Formula	Space group	Case	Functional	Result
orthorhombic SnLaMg	Fmmm	-	r²SCAN	N(E) within ~0.4 eV of E$_{F}$ 0.440 states/eV per atom; Voigt–Reuss–Hill shear modulus 34.89 GPa; E$_{VRH}$ 85.77 GPa; VRH Poisson's ratio 0.229; polycrystalline P-wave velocity 4.296 km/s; shear sound speed (polycrystalline) 2.546 km/s
tetragonal SnIn$_{2}$Ag$_{12}$Au	P4mm	-	vdW-DF	N(E) within ~0.4 eV of E$_{F}$ 0.291 states/eV per atom
trigonal Ti$_{2}$NbSi$_{3}$C$_{6}$	P3m1	Sc substituting for Ti (site 1 of 2), on 1 of 6 sublattice sites	HSE06	N(E) within ~0.4 eV of E$_{F}$ 0.118 states/eV per atom
monoclinic Zr$_{4}$GeP$_{2}$	P2$_{1}$/m	-	optB88-vdW	N(E) within ~0.4 eV of E$_{F}$ 0.507 states/eV per atom